{"compound": "orthorhombic osmium diselenide", "space_group": "Pnnm, orthorhombic", "system": "(010) surface, 11.9 Å slab", "method": "PBEsol", "surface energy [J/m²]": 1.40}
{"compound": "Hf3Ge2", "space_group": "P4/mbm", "system": "(100) surface, 3.6 Å film", "method": "MS2", "remark": "doubtful: it includes the strain energy of another functional's geometry", "surface energy [J/m²]": 2.46}
{"compound": "cubic CaAu₂Cd", "space_group": "Fm-3m, cubic", "system": "(110) surface, 9.7 Å slab", "method": "r2SCAN", "surface energy [J/m²]": 0.69}
{"compound": "rock-salt barium sulfide", "space_group": "Fm-3m, cubic", "system": "(110) surface, 6.7 Å slab", "method": "revPBE+D3", "surface energy [J/m²]": 0.93}
{"compound": "orthorhombic titanium monoboride", "space_group": "Pnma, orthorhombic", "system": "(010) surface, 7.6 Å slab", "method": "PBE", "remark": "doubtful: it includes the strain energy of another functional's geometry", "surface energy [J/m²]": 3.15}
{"compound": "orthorhombic cobalt monoboride", "space_group": "Pnma, orthorhombic", "system": "(001) surface, 7.8 Å slab", "method": "PBEsol", "surface energy [J/m²]": 3.60}
{"compound": "rhombohedral Pb₅SSe₂Te₂", "space_group": "R3m, rhombohedral", "system": "(11-20) surface, 4.4 Å slab", "method": "PET-MAD-S 1.6 (machine-learned potential)", "surface energy [J/m²]": 0.21}
{"compound": "trigonal InAl₂As₃", "space_group": "P3m1, trigonal", "system": "(11-20) surface, 8.2 Å slab", "method": "PBEsol", "surface energy [J/m²]": 0.66}
{"compound": "ZrTiSi2", "space_group": "Pmn21", "system": "(100) surface, 5.6 Å film", "method": "PBE", "surface energy [J/m²]": 1.81}
{"compound": "trigonal CdNiO₂", "space_group": "P3m1, trigonal", "system": "(11-20) surface, 8.1 Å slab", "method": "LDA", "surface energy [J/m²]": 0.67}
{"compound": "InGaP2", "space_group": "P3m1", "system": "(11-20) surface, 4.0 Å film", "method": "PBEsol+D3", "remark": "doubtful: it includes the strain energy of another functional's geometry", "surface energy [J/m²]": 0.71}
{"compound": "monoclinic Sc₂InAl₂N₅", "space_group": "C2/m, monoclinic", "system": "(100) surface, 8.8 Å slab", "method": "PBEsol", "surface energy [J/m²]": 2.82}
{"compound": "Al3NPSb", "space_group": "Cm", "system": "(010) surface, 7.3 Å film", "method": "r2SCAN", "surface energy [J/m²]": 0.56}
{"compound": "trigonal Al₃NPAs", "space_group": "P3m1, trigonal", "system": "(11-20) surface, 3.7 Å slab", "method": "PET-OMAD-S+D3(BJ) (machine-learned potential)", "surface energy [J/m²]": 0.62}
{"compound": "monoclinic Ta₃GeSi₅", "space_group": "C2, monoclinic", "system": "(001) surface, 13.3 Å slab", "method": "PBE", "surface energy [J/m²]": 2.35}
{"compound": "trigonal MgZn₂O₃", "space_group": "P3m1, trigonal", "system": "(11-20) surface, 9.7 Å slab", "method": "PBE", "remark": "doubtful: it includes the strain energy of another functional's geometry", "surface energy [J/m²]": 1.06}
{"compound": "FeSi-type OsSi", "space_group": "P213", "system": "(001) surface, 9.5 Å film", "method": "PBE", "remark": "doubtful: it includes the strain energy of another functional's geometry", "surface energy [J/m²]": 2.67}
{"compound": "D022 ZrAl3", "space_group": "I4/mmm", "system": "(100) surface, 5.9 Å film", "method": "r2SCAN", "remark": "doubtful: it includes the strain energy of another functional's geometry", "surface energy [J/m²]": 1.89}
{"compound": "theta-tantalum nitride", "system": "(11-20) surface, 8.8 Å slab", "method": "PW91", "remark": "doubtful: it includes the strain energy of another functional's geometry", "surface energy [J/m²]": 3.30}
{"compound": "Zn2GeO4", "space_group": "I-42d", "system": "(110) surface, 12.6 Å film", "method": "PBE", "remark": "doubtful: it includes the strain energy of another functional's geometry", "surface energy [J/m²]": 0.80}
{"compound": "Zn", "space_group": "Fm-3m", "system": "(001) surface, 7.7 Å film", "measured": "Zn (P63/mmc): mean surface energy 0.83 J/m² (solid-vapor, at the melting point)", "method": "PBE", "remark": "doubtful: it includes the strain energy of another functional's geometry", "surface energy [J/m²]": 0.77}
{"compound": "hexagonal ordered Ta₀.₅Nb₀.₅C", "space_group": "P-6m2, hexagonal", "system": "(11-20) surface, 7.6 Å slab", "method": "MACE-MPA-0 (machine-learned potential)", "surface energy [J/m²]": 2.22}
{"compound": "rhombohedral MnAsO₃", "space_group": "R3m, rhombohedral", "system": "(11-20) surface, 10.9 Å slab", "method": "PET-OMat-S (machine-learned potential)", "surface energy [J/m²]": 0.49}
{"compound": "chalcopyrite copper indium diselenide", "system": "(110) surface, 4.2 Å slab", "method": "PBEsol", "remark": "doubtful: it includes the strain energy of another functional's geometry", "surface energy [J/m²]": 0.36}
{"compound": "WMoSi4", "space_group": "Cmmm", "system": "(010) surface, 15.7 Å film", "method": "PET-OMat-S (machine-learned potential)", "surface energy [J/m²]": 2.19}
{"compound": "monoclinic Cu₃In₂AlO₆", "space_group": "C2/m, monoclinic", "system": "(100) surface, 7.1 Å slab", "method": "PBE", "surface energy [J/m²]": 1.59}
{"compound": "GaAlN2", "space_group": "R-3m", "system": "(11-20) surface, 7.4 Å film", "method": "LDA", "remark": "doubtful: it includes the strain energy of another functional's geometry", "surface energy [J/m²]": 2.75}
{"compound": "trigonal ditantalum nitride", "space_group": "P-3m1, trigonal", "system": "(10-10) surface, 13.4 Å slab", "method": "PBEsol", "remark": "doubtful: it includes the strain energy of another functional's geometry", "surface energy [J/m²]": 3.33}
{"compound": "orthorhombic ordered Sn₀.₅Ge₀.₅O₂", "space_group": "Pmn2₁, orthorhombic", "system": "(100) surface, 6.1 Å slab", "method": "rigid-ion Morse (force field)", "surface energy [J/m²]": 2.00}
{"compound": "tetragonal YSc₂InN₄", "space_group": "I4/mmm, tetragonal", "system": "(100) surface, 9.3 Å slab", "method": "PBEsol", "surface energy [J/m²]": 1.02}
{"compound": "FeB-type titanium monosilicide", "system": "(100) surface, 13.1 Å slab", "method": "PBE", "surface energy [J/m²]": 2.32}
{"compound": "hcp cobalt", "system": "(10-10) surface, 12.8 Å slab", "measured": "Co (β (HCP), P63/mmc): mean surface energy 2.1 J/m²", "method": "SevenNet-0 (machine-learned potential)", "surface energy [J/m²]": 2.02}